Calculated properties

When Gd2MnN2 [I4/mmm] (double counting: following, bands: r2scan, kelvin: 600) is calculated with r2SCAN+DMFT at 600 K, the resistivity's change with a tenth of the assumed scattering rate is 38 %, the paramagnet's power factor at 600 K by DMFT is 1.8 μW/(cm K²) and the paramagnet's electronic thermal conductivity at 600 K by DMFT is 8.7 W/(m K).
When Fe4Al3Ge [P4/mmm] is calculated with r2SCAN+DMFT at 600 K with a fixed double counting, the resistivity's change with a tenth of the assumed scattering rate is 69 %.
We ran r2SCAN+DMFT at 600 K with a fixed double counting on Mn3Bi [Cmcm] (double counting: fixed, bands: r2scan, kelvin: 600) and found that its resistivity's change with a tenth of the assumed scattering rate is 0.00 %, its paramagnet's power factor at 600 K by DMFT is 0.0 μW/(cm K²) and its paramagnet's electronic thermal conductivity at 600 K by DMFT is 7.3 W/(m K).
We ran r2SCAN+DMFT at 600 K with a fixed double counting on Mn3Ge [Cmcm] (double counting: fixed, bands: r2scan, kelvin: 600) and found that its resistivity's change with a tenth of the assumed scattering rate is 1 %, its paramagnet's power factor at 600 K by DMFT is 0.0 μW/(cm K²) and its paramagnet's electronic thermal conductivity at 600 K by DMFT is 7.6 W/(m K).
We ran r2SCAN+DMFT at 600 K with a fixed double counting on MnCd2 [Immm] (double counting: fixed, bands: r2scan, kelvin: 600) and found that its resistivity's change with a tenth of the assumed scattering rate is 12 %, its paramagnet's power factor at 600 K by DMFT is 5.6 μW/(cm K²) and its paramagnet's electronic thermal conductivity at 600 K by DMFT is 14.2 W/(m K).
When MgFe2As2 [P-4m2] (double counting: fixed, bands: r2scan, kelvin: 600) is calculated with r2SCAN+DMFT at 600 K with a fixed double counting, the resistivity's change with a tenth of the assumed scattering rate is 5 % and the paramagnet's electronic thermal conductivity at 600 K by DMFT is 4.5 W/(m K).
When LiFe3AlSi3N8 [P-4] (double counting: fixed, bands: r2scan, kelvin: 600) is calculated with r2SCAN+DMFT at 600 K with a fixed double counting, the resistivity's change with a tenth of the assumed scattering rate is 22 %, the paramagnet's power factor at 600 K by DMFT is 0.0 μW/(cm K²) and the paramagnet's electronic thermal conductivity at 600 K by DMFT is 1.1 W/(m K).
We ran r2SCAN+DMFT at 600 K with a fixed double counting on Ca2CuN2 [I4/mmm] (double counting: fixed, bands: r2scan, kelvin: 600) and found that its resistivity's change with a tenth of the assumed scattering rate is 88 %.
We ran r2SCAN+DMFT at 600 K with a fixed double counting on Co5CdIn10 [Pm] and found that its resistivity's change with a tenth of the assumed scattering rate is 48 %.
We ran r2SCAN+DMFT at 600 K with a fixed double counting on CrRh3 [P6_3/mmc] (double counting: fixed, bands: r2scan, kelvin: 600) and found that its resistivity's change with a tenth of the assumed scattering rate is 67 %.
We ran r2SCAN+DMFT at 600 K with U = 5 eV and a fixed double counting on Mn5Fe2H13 [R3] (u: 5.0, double counting: fixed, bands: r2scan, kelvin: 600) and found that its resistivity's change with a tenth of the assumed scattering rate is 0.00 %, its paramagnet's power factor at 600 K by DMFT is 13.1 μW/(cm K²) and its paramagnet's electronic thermal conductivity at 600 K by DMFT is 1.3 W/(m K).
We ran r2SCAN+DMFT at 600 K on Ni4O5 [I4/m] (double counting: following, bands: r2scan, kelvin: 600) and found that its resistivity's change with a tenth of the assumed scattering rate is 7 % and its paramagnet's electronic thermal conductivity at 600 K by DMFT is 4.9 W/(m K).
When MnAg2 [Immm] (double counting: following, bands: r2scan, kelvin: 600) is calculated with r2SCAN+DMFT at 600 K, the resistivity's change with a tenth of the assumed scattering rate is 31 %, the paramagnet's power factor at 600 K by DMFT is 7.6 μW/(cm K²) and the paramagnet's electronic thermal conductivity at 600 K by DMFT is 41.0 W/(m K).
When Ti4Ta4Fe15Si9 [F-43m] (double counting: fixed, bands: r2scan, kelvin: 600) is calculated with r2SCAN+DMFT at 600 K with a fixed double counting, the resistivity's change with a tenth of the assumed scattering rate is 14 % and the paramagnet's electronic thermal conductivity at 600 K by DMFT is 3.4 W/(m K).
We ran r2SCAN+DMFT at 600 K with a fixed double counting on MnFeCoAl2B2 [P2/m] (double counting: fixed, bands: r2scan, kelvin: 600) and found that its resistivity's change with a tenth of the assumed scattering rate is 40 % and its paramagnet's electronic thermal conductivity at 600 K by DMFT is 7.3 W/(m K).
When rutile CrO2 [P42/mnm] (double counting: following, bands: r2scan, kelvin: 600) is calculated with r2SCAN+DMFT at 600 K, the resistivity's change with a tenth of the assumed scattering rate is 7 %, the paramagnet's power factor at 600 K by DMFT is 0.3 μW/(cm K²) and the paramagnet's electronic thermal conductivity at 600 K by DMFT is 3.0 W/(m K).